Relaxed structures from a DFT study of Cr on Mo's site at the 1/2⟨111⟩ 71° mixed dislocation in Mo (Im-3m)

They can include metastable forms and reference structures, such as a clean host or a free molecule. Learned potentials proposed many of the starting structures, and made any amorphous part.

The defect in the dipole's cell (CrMo608), relaxed in PBEsol with the first 411 atoms held:
609
Lattice="37.2058 0 -0.4518 1.2365 31.0146 0.4354 0 0 8.1315" pbc="T T T"
Mo 25.064 1.937 -0.149
Mo 32.927 1.933 -0.083
Mo 28.993 4.07 -0.117
Mo 36.82 4.25 -0.085
Mo 21.181 4.267 -0.144
Mo 25.13 6.333 -0.12
Mo 32.86 6.316 -0.112
Mo 17.371 6.608 -0.111
Mo 28.992 8.49 -0.117
Mo 36.648 8.634 -0.127
Mo 21.357 8.67 -0.1
Mo 13.905 9.036 0.001
Mo 17.725 11.089 -0.047
Mo 14.124 13.567 0.037
Mo 17.855 15.637 0.018
Mo 10.41 11.468 0.111
Mo 10.399 15.875 0.106
Mo 6.924 9.01 0.228
Mo 6.688 13.537 0.182
Mo 22.271 30.952 0.219
Mo 3.434 6.584 0.337
Mo 3.089 11.046 0.273
Mo 30.23 30.675 0.32
Mo 3.693 2.279 0.429
Mo 7.634 4.643 0.438
Mo 38.205 30.953 0.424
Mo 7.77 0.3 0.521
Mo 15.705 0.194 0.643
Mo 11.747 2.535 0.604
Mo 19.779 2.158 0.719
Mo 15.888 4.507 0.737
Mo 11.963 6.821 0.708
Mo 27.685 1.873 0.775
Mo 35.569 2.031 0.842
Mo 31.592 4.093 0.797
Mo 23.794 4.17 0.767
Mo 27.705 6.286 0.785
Mo 35.445 6.386 0.794
Mo 19.969 6.503 0.786
Mo 31.546 8.502 0.784
Mo 23.896 8.584 0.795
Mo 16.336 8.886 0.841
Mo 20.198 10.967 0.831
Mo 16.582 13.432 0.902
Mo 5.072 28.987 0.946
Mo 9.275 9.206 1.041
Mo 12.848 11.391 0.952
Mo 9.16 13.642 1.036
Mo 12.898 15.846 0.98
Mo 16.654 17.957 0.961
Mo 9.136 18.08 1.014
Mo 5.331 20.204 1.024
Mo 12.914 20.298 0.997
Mo 16.745 22.435 0.993
Mo 9.094 22.517 1.004
Mo 5.196 24.632 0.994
Mo 12.935 24.733 1.003
Mo 16.847 26.849 1.021
Mo 9.049 26.926 0.991
Mo 12.955 29.146 1.013
Mo 5.542 11.198 1.137
Mo 5.418 15.718 1.07
Mo 20.862 28.861 1.069
Mo 24.936 30.825 1.146
Mo 6.079 6.699 1.244
Mo 1.978 8.735 1.219
Mo 2.253 4.361 1.279
Mo 32.871 30.719 1.268
Mo 2.436 0.066 1.365
Mo 6.379 2.417 1.367
Mo 36.948 28.74 1.36
Mo 10.411 0.344 1.469
Mo 10.405 4.759 1.465
Mo 18.37 0.067 1.57
Mo 22.428 2.039 1.639
Mo 14.434 2.425 1.569
Mo 30.302 1.872 1.702
Mo 26.396 4.1 1.68
Mo 34.199 4.157 1.712
Mo 18.549 4.379 1.656
Mo 30.28 6.28 1.691
Mo 22.553 6.41 1.687
Mo 14.726 6.717 1.691
Mo 26.442 8.519 1.693
Mo 34.1 8.553 1.686
Mo 18.83 8.77 1.719
Mo 22.694 10.862 1.719
Mo 15.277 11.234 1.798
Mo 19.039 13.299 1.776
Mo 19.135 17.845 1.843
Mo 11.562 9.219 1.891
Mo 11.65 13.653 1.893
Mo 7.902 15.827 1.942
Mo 15.384 15.757 1.855
Mo 11.649 18.09 1.903
Mo 15.437 20.244 1.889
Mo 7.852 20.278 1.916
Mo 19.283 22.349 1.888
Mo 3.993 22.384 1.915
Mo 11.648 22.529 1.905
Mo 7.78 24.703 1.9
Mo 15.511 24.686 1.909
Mo 3.821 26.769 1.873
Mo 19.46 26.752 1.932
Mo 11.648 26.949 1.905
Mo 7.714 29.086 1.871
Mo 15.577 29.082 1.937
Mo 7.973 11.368 1.982
Mo 4.231 13.387 2.03
Mo 4.138 17.908 1.959
Mo 23.527 28.731 1.992
Mo 0.83 6.478 2.149
Mo 4.482 8.855 2.097
Mo 0.609 10.919 2.105
Mo 27.591 30.718 2.084
Mo 1.02 2.149 2.216
Mo 4.919 4.491 2.198
Mo 8.834 6.815 2.218
Mo 35.532 30.827 2.206
Mo 5.109 0.192 2.293
Mo 9.07 2.532 2.331
Mo 13.05 0.301 2.416
Mo 17.114 2.289 2.507
Mo 13.177 4.653 2.495
Mo 25.064 1.937 2.562
Mo 32.927 1.933 2.628
Mo 28.993 4.07 2.593
Mo 36.82 4.25 2.625
Mo 21.181 4.267 2.567
Mo 25.13 6.333 2.59
Mo 32.86 6.316 2.599
Mo 17.371 6.608 2.6
Mo 28.992 8.49 2.594
Mo 36.648 8.634 2.584
Mo 21.357 8.67 2.61
Mo 13.905 9.036 2.712
Mo 17.725 11.089 2.663
Mo 14.124 13.567 2.748
Mo 17.855 15.637 2.729
Mo 2.414 28.87 2.735
Mo 10.41 11.467 2.822
Mo 10.399 15.875 2.816
Mo 6.629 18.014 2.839
Mo 14.158 18.044 2.789
Mo 17.947 20.157 2.78
Mo 10.383 20.311 2.812
Mo 6.541 22.465 2.813
Mo 14.199 22.5 2.805
Mo 18.088 24.609 2.811
Mo 10.36 24.739 2.807
Mo 6.441 26.862 2.786
Mo 14.244 26.919 2.819
Mo 10.339 29.147 2.796
Mo 6.924 9.01 2.939
Mo 6.688 13.537 2.893
Mo 18.212 28.98 2.86
Mo 22.271 30.952 2.93
Mo 3.434 6.584 3.047
Mo 3.089 11.046 2.983
Mo 30.23 30.675 3.031
Mo 3.693 2.279 3.139
Mo 7.634 4.643 3.148
Mo 38.205 30.953 3.135
Mo 7.77 0.3 3.232
Mo 11.747 2.535 3.315
Mo 15.705 0.194 3.353
Mo 19.779 2.158 3.43
Mo 15.888 4.507 3.448
Mo 11.963 6.821 3.419
Mo 27.685 1.873 3.485
Mo 31.592 4.093 3.508
Mo 23.794 4.17 3.477
Mo 27.705 6.286 3.495
Mo 35.445 6.386 3.505
Mo 19.969 6.503 3.497
Mo 31.546 8.502 3.495
Mo 23.896 8.584 3.505
Mo 20.198 10.967 3.542
Mo 35.569 2.031 3.553
Mo 16.336 8.886 3.552
Mo 16.582 13.432 3.612
Mo 12.848 11.391 3.662
Mo 9.16 13.642 3.746
Mo 12.898 15.846 3.691
Mo 16.654 17.957 3.672
Mo 9.136 18.08 3.725
Mo 5.331 20.204 3.735
Mo 12.914 20.298 3.707
Mo 16.745 22.435 3.704
Mo 9.094 22.517 3.714
Mo 5.196 24.632 3.704
Mo 12.935 24.733 3.714
Mo 16.847 26.849 3.732
Mo 9.049 26.926 3.701
Mo 5.072 28.987 3.657
Mo 12.955 29.146 3.724
Mo 9.274 9.205 3.752
Mo 5.542 11.198 3.848
Mo 5.418 15.718 3.78
Mo 20.862 28.861 3.78
Mo 1.978 8.735 3.929
Mo 24.936 30.825 3.857
Mo 2.253 4.361 3.99
Mo 6.079 6.699 3.954
Mo 32.871 30.719 3.978
Mo 2.436 0.066 4.075
Mo 6.379 2.417 4.078
Mo 36.948 28.74 4.071
Mo 10.411 0.344 4.179
Mo 10.405 4.759 4.176
Mo 18.37 0.067 4.28
Mo 22.428 2.039 4.349
Mo 14.434 2.425 4.279
Mo 30.302 1.872 4.413
Mo 26.396 4.1 4.39
Mo 34.199 4.157 4.423
Mo 18.549 4.379 4.367
Mo 30.28 6.28 4.402
Mo 22.553 6.41 4.398
Mo 14.726 6.717 4.402
Mo 26.442 8.519 4.404
Mo 34.1 8.553 4.396
Mo 18.83 8.77 4.429
Mo 22.694 10.862 4.429
Mo 15.277 11.234 4.509
Mo 19.039 13.299 4.487
Mo 11.562 9.219 4.602
Mo 11.65 13.653 4.603
Mo 15.384 15.757 4.565
Mo 19.135 17.845 4.553
Mo 11.649 18.09 4.613
Mo 15.437 20.244 4.6
Mo 7.852 20.278 4.627
Mo 19.283 22.349 4.599
Mo 3.993 22.384 4.626
Mo 11.648 22.529 4.616
Mo 7.78 24.703 4.61
Mo 15.511 24.686 4.619
Mo 3.821 26.769 4.584
Mo 19.46 26.752 4.642
Mo 11.648 26.949 4.616
Mo 7.714 29.086 4.581
Mo 15.577 29.082 4.647
Mo 7.973 11.368 4.693
Mo 4.231 13.387 4.741
Mo 7.902 15.827 4.653
Mo 4.138 17.908 4.669
Mo 23.527 28.731 4.703
Mo 4.482 8.855 4.808
Mo 0.609 10.919 4.816
Mo 27.591 30.718 4.794
Mo 1.02 2.149 4.926
Mo 4.919 4.491 4.909
Mo 0.83 6.478 4.86
Mo 8.834 6.815 4.928
Mo 35.532 30.827 4.917
Mo 5.109 0.192 5.004
Mo 9.07 2.532 5.041
Mo 13.05 0.301 5.126
Mo 17.114 2.289 5.218
Mo 13.177 4.653 5.205
Mo 25.064 1.937 5.272
Mo 32.927 1.933 5.338
Mo 28.993 4.07 5.304
Mo 36.82 4.25 5.336
Mo 21.181 4.267 5.277
Mo 25.13 6.333 5.301
Mo 32.86 6.316 5.309
Mo 17.371 6.608 5.31
Mo 28.992 8.49 5.304
Mo 36.648 8.634 5.294
Mo 21.357 8.67 5.321
Mo 13.905 9.036 5.422
Mo 17.725 11.089 5.374
Mo 17.855 15.637 5.439
Mo 2.414 28.87 5.445
Mo 10.41 11.467 5.532
Mo 14.124 13.567 5.459
Mo 10.399 15.875 5.527
Mo 14.158 18.044 5.5
Mo 17.947 20.157 5.49
Mo 10.383 20.311 5.522
Mo 6.541 22.465 5.524
Mo 14.199 22.5 5.516
Mo 18.088 24.609 5.522
Mo 10.36 24.739 5.518
Mo 6.441 26.862 5.497
Mo 14.244 26.919 5.529
Mo 10.339 29.147 5.507
Mo 6.924 9.01 5.649
Mo 6.688 13.537 5.603
Mo 6.629 18.014 5.55
Mo 18.212 28.98 5.57
Mo 22.271 30.952 5.64
Mo 3.089 11.046 5.694
Mo 30.23 30.675 5.741
Mo 3.693 2.279 5.85
Mo 3.434 6.584 5.758
Mo 38.205 30.953 5.845
Mo 7.77 0.3 5.942
Mo 7.634 4.642 5.859
Mo 11.747 2.535 6.025
Mo 15.705 0.194 6.064
Mo 19.779 2.158 6.14
Mo 11.963 6.821 6.129
Mo 27.685 1.873 6.196
Mo 31.592 4.093 6.218
Mo 23.794 4.17 6.188
Mo 15.888 4.507 6.158
Mo 27.705 6.286 6.206
Mo 35.445 6.386 6.215
Mo 19.969 6.503 6.207
Mo 31.546 8.502 6.205
Mo 23.896 8.584 6.216
Mo 35.569 2.031 6.263
Mo 16.336 8.886 6.262
Mo 20.198 10.967 6.252
Mo 16.582 13.432 6.323
Mo 12.848 11.39 6.373
Mo 12.898 15.846 6.401
Mo 16.654 17.957 6.382
Mo 9.136 18.08 6.435
Mo 5.331 20.204 6.445
Mo 12.914 20.298 6.418
Mo 16.745 22.435 6.415
Mo 9.094 22.517 6.425
Mo 5.196 24.632 6.415
Mo 12.935 24.733 6.424
Mo 16.847 26.849 6.442
Mo 9.049 26.926 6.412
Mo 5.072 28.987 6.367
Mo 12.955 29.146 6.434
Mo 9.274 9.206 6.463
Mo 9.16 13.642 6.457
Mo 5.418 15.718 6.491
Mo 20.862 28.861 6.49
Mo 1.978 8.735 6.64
Mo 5.542 11.198 6.558
Mo 24.936 30.826 6.567
Mo 2.253 4.361 6.7
Mo 6.079 6.699 6.665
Mo 32.871 30.719 6.689
Mo 2.436 0.066 6.786
Mo 6.379 2.417 6.789
Mo 36.948 28.74 6.781
Mo 10.411 0.344 6.89
Mo 10.405 4.758 6.887
Mo 18.37 0.067 6.991
Mo 14.434 2.425 6.99
Mo 30.302 1.872 7.124
Mo 22.428 2.039 7.06
Mo 26.396 4.1 7.101
Mo 34.199 4.157 7.134
Mo 18.549 4.379 7.078
Mo 30.28 6.28 7.113
Mo 22.553 6.41 7.109
Mo 14.726 6.717 7.113
Mo 26.442 8.519 7.115
Mo 34.1 8.553 7.107
Mo 18.83 8.77 7.14
Mo 22.694 10.862 7.14
Mo 15.277 11.234 7.22
Mo 19.039 13.299 7.198
Mo 11.562 9.219 7.313
Mo 11.65 13.653 7.314
Mo 15.384 15.757 7.276
Mo 19.135 17.845 7.264
Mo 11.649 18.09 7.324
Mo 15.437 20.244 7.311
Mo 7.852 20.278 7.338
Mo 19.283 22.349 7.31
Mo 3.993 22.384 7.337
Mo 11.648 22.529 7.327
Mo 7.78 24.703 7.321
Mo 15.511 24.686 7.33
Mo 3.821 26.769 7.295
Mo 11.648 26.949 7.327
Mo 7.714 29.086 7.292
Mo 7.973 11.368 7.404
Mo 7.902 15.827 7.364
Mo 4.138 17.908 7.38
Mo 19.46 26.752 7.353
Mo 23.527 28.731 7.413
Mo 15.577 29.082 7.358
Mo 4.482 8.855 7.519
Mo 0.609 10.919 7.527
Mo 4.231 13.387 7.452
Mo 27.591 30.718 7.504
Mo 1.02 2.149 7.637
Mo 4.919 4.491 7.62
Mo 0.83 6.478 7.571
Mo 8.834 6.815 7.639
Mo 35.532 30.827 7.627
Mo 5.109 0.192 7.715
Mo 13.05 0.301 7.837
Mo 9.07 2.532 7.752
Mo 17.114 2.289 7.929
Mo 13.177 4.653 7.916
Mo 14.158 18.044 8.211
Mo 17.947 20.157 8.201
Mo 10.383 20.311 8.233
Mo 6.541 22.465 8.235
Mo 14.199 22.5 8.227
Mo 18.088 24.609 8.233
Mo 10.36 24.739 8.229
Mo 6.441 26.862 8.208
Mo 14.244 26.919 8.24
Mo 2.414 28.87 8.156
Mo 10.339 29.147 8.218
Mo 6.629 18.014 8.261
Mo 18.212 28.98 8.281
Mo 36.501 13.112 -0.17
Mo 32.735 15.199 -0.155
Mo 32.788 10.742 -0.128
Mo 25.205 10.777 -0.1
Mo 28.992 12.933 -0.114
Mo 21.507 13.175 -0.054
Mo 25.26 15.265 -0.066
Mo 21.605 17.721 0.012
Mo 25.374 19.786 -0.011
Mo 21.814 22.248 0.07
Mo 25.916 24.299 0.097
Mo 22.093 26.639 0.132
Mo 2.949 15.582 0.201
Mo 26.209 28.592 0.22
Mo 30.235 26.252 0.322
Mo 34.26 28.6 0.421
Mo 34.559 24.317 0.545
Mo 35.084 19.82 0.649
Mo 35.219 15.304 0.718
Mo 31.473 17.391 0.744
Mo 31.359 21.796 0.741
Mo 27.727 10.722 0.792
Mo 35.309 10.816 0.764
Mo 31.504 12.942 0.774
Mo 23.988 13.064 0.827
Mo 27.745 15.178 0.808
Mo 27.811 19.625 0.827
Mo 20.322 15.51 0.894
Mo 24.065 17.589 0.887
Mo 24.31 22.132 0.948
Mo 20.445 20.052 0.957
Mo 1.454 22.283 1.022
Mo 20.673 24.514 1.002
Mo 1.181 26.656 0.961
Mo 1.662 17.778 1.082
Mo 28.679 24.183 1.073
Mo 24.755 26.511 1.051
Mo 1.77 13.243 1.159
Mo 28.895 28.48 1.184
Mo 33.004 26.372 1.351
Mo 37.544 19.973 1.516
Mo 37.204 24.433 1.452
Mo 37.688 15.439 1.588
Mo 33.946 17.486 1.605
Mo 33.707 22.006 1.558
Mo 30.258 10.709 1.687
Mo 26.485 12.979 1.71
Mo 34.01 13.008 1.659
Mo 30.241 15.152 1.681
Mo 26.525 17.455 1.75
Mo 30.232 19.551 1.654
Mo 22.788 15.384 1.77
Mo 22.921 19.93 1.836
Mo 26.744 21.981 1.785
Mo 23.272 24.41 1.9
Mo 27.468 26.359 2.003
Mo 31.57 28.484 2.168
Mo 31.802 24.196 2.28
Mo 35.72 26.527 2.301
Mo 36.153 22.162 2.402
Mo 36.501 13.112 2.54
Mo 36.405 17.634 2.469
Mo 32.659 19.65 2.516
Mo 32.788 10.743 2.583
Mo 25.205 10.777 2.61
Mo 28.992 12.933 2.597
Mo 32.735 15.199 2.555
Mo 25.26 15.266 2.644
Mo 28.995 17.372 2.605
Mo 29.082 21.792 2.607
Mo 21.507 13.175 2.656
Mo 21.605 17.722 2.723
Mo 25.374 19.786 2.7
Mo 2.824 20.1 2.846
Mo 21.814 22.248 2.781
Mo 25.917 24.298 2.808
Mo 2.604 24.54 2.802
Mo 22.093 26.639 2.843
Mo 2.949 15.582 2.911
Mo 26.209 28.592 2.93
Mo 30.235 26.254 3.033
Mo 34.26 28.6 3.132
Mo 34.559 24.317 3.256
Mo 35.219 15.304 3.429
Mo 35.089 19.82 3.363
Mo 27.727 10.722 3.503
Mo 35.309 10.816 3.475
Mo 31.504 12.943 3.485
Mo 23.988 13.064 3.538
Mo 27.746 15.179 3.52
Mo 31.477 17.383 3.465
Mo 27.803 19.628 3.549
Mo 31.365 21.806 3.459
Mo 20.322 15.51 3.605
Mo 24.065 17.589 3.598
Mo 20.446 20.052 3.668
Mo 24.312 22.131 3.659
Mo 1.454 22.283 3.732
Mo 20.673 24.514 3.713
Mo 1.181 26.656 3.672
Mo 1.662 17.777 3.793
Mo 28.681 24.189 3.792
Mo 24.755 26.511 3.761
Mo 1.77 13.243 3.869
Mo 28.895 28.481 3.895
Mo 33.004 26.37 4.062
Mo 37.546 19.973 4.227
Mo 37.205 24.433 4.162
Mo 37.688 15.44 4.299
Mo 33.946 17.485 4.319
Mo 33.71 22.006 4.274
Mo 30.257 10.709 4.397
Mo 26.484 12.979 4.421
Mo 34.01 13.008 4.37
Mo 30.242 15.152 4.395
Mo 30.23 19.551 4.411
Mo 22.788 15.384 4.481
Mo 26.524 17.457 4.464
Mo 22.924 19.93 4.547
Mo 26.747 21.981 4.502
Mo 23.272 24.41 4.61
Mo 27.467 26.361 4.714
Mo 31.57 28.484 4.879
Mo 31.805 24.19 4.997
Mo 35.72 26.527 5.012
Mo 36.154 22.162 5.113
Mo 36.405 17.633 5.18
Mo 32.651 19.647 5.238
Mo 32.788 10.743 5.293
Mo 25.205 10.777 5.321
Mo 28.992 12.933 5.307
Mo 36.501 13.112 5.251
Mo 32.735 15.198 5.267
Mo 29 17.38 5.327
Mo 29.088 21.781 5.326
Mo 21.507 13.175 5.367
Mo 25.26 15.266 5.355
Mo 21.605 17.722 5.433
Mo 25.379 19.786 5.414
Mo 21.814 22.248 5.491
Mo 25.917 24.298 5.518
Mo 2.604 24.54 5.513
Mo 2.949 15.582 5.621
Mo 2.824 20.1 5.557
Mo 22.093 26.639 5.553
Mo 26.209 28.592 5.641
Mo 30.235 26.252 5.744
Mo 34.26 28.6 5.842
Mo 34.56 24.317 5.966
Mo 35.218 15.304 6.14
Mo 35.088 19.82 6.074
Mo 27.727 10.722 6.213
Mo 35.309 10.816 6.185
Mo 31.504 12.943 6.195
Mo 23.988 13.064 6.248
Mo 27.746 15.179 6.231
Mo 31.466 17.401 6.184
Mo 31.359 21.775 6.183
Mo 20.322 15.511 6.315
Mo 24.065 17.589 6.308
Mo 27.832 19.622 6.27
Mo 20.445 20.052 6.378
Mo 24.312 22.131 6.369
Mo 1.454 22.283 6.443
Mo 20.673 24.514 6.423
Mo 1.181 26.656 6.382
Mo 1.662 17.777 6.503
Mo 28.678 24.183 6.503
Mo 24.754 26.511 6.472
Mo 1.77 13.243 6.579
Mo 28.895 28.48 6.605
Mo 33.005 26.371 6.773
Mo 37.546 19.973 6.937
Mo 37.205 24.433 6.873
Mo 37.688 15.44 7.009
Mo 33.943 17.487 7.028
Mo 33.707 22.005 6.98
Mo 30.257 10.709 7.108
Mo 26.484 12.978 7.131
Mo 34.01 13.008 7.081
Mo 30.241 15.153 7.104
Cr 30.232 19.536 7.098
Mo 22.788 15.384 7.191
Mo 26.527 17.457 7.172
Mo 26.747 21.979 7.211
Mo 22.922 19.93 7.257
Mo 23.272 24.41 7.32
Mo 27.467 26.36 7.424
Mo 31.57 28.484 7.589
Mo 31.806 24.191 7.7
Mo 35.72 26.526 7.722
Mo 36.153 22.162 7.823
Mo 36.405 17.634 7.89
Mo 32.63 19.644 7.926
Mo 29.006 17.39 8.018
Mo 29.088 21.76 8.015
Mo 2.604 24.54 8.223
Mo 2.824 20.1 8.267
